- gas-phase reaction GaH2(OtBu) → GaH(OtBu) + H: PBE0-D3(BJ) (remark: not checked against measurements) BDE_298 314.8 kJ mol⁻¹, entropy of reaction at 298 K and 1 bar 119 J/(mol K)